Simulation summary

formula	symmetry	system	functional	remark	isotropic ⁶⁹Ga hyperfine coupling a [MHz]	axial ⁶⁹Ga hyperfine coupling b (A∥ = a + 2b) [MHz]
GaN	-	defect pair of a fluorine-on-nitrogen substitution and a zinc-on-gallium substitution, charge 0, spin 1/2, about C1 symmetry, nucleus: Ga with 4 N at 1.94 to 1.95 Å, 3.15 Å from the atom with the most spin	r2SCAN on HSE06 geometries	this charge is never the stable one; the isotropic part lacks core polarization; in a test radical the isotropic part was over 25% off the all-electron value	80.7	3.17
β-Ga2O3	C2/m	Zn on Ga's site next to Zn on Ga's site, charge -1, spin 1/2, on the Ga site with 4 O at a mean 1.84 Å and the Ga site with 4 O at a mean 1.84 Å, about Cs symmetry, nucleus: Ga with 6 O at 1.89 to 2.11 Å, 3.54 Å from the atom with the most spin	HSE06	the isotropic part lacks core polarization	-4.01	0.42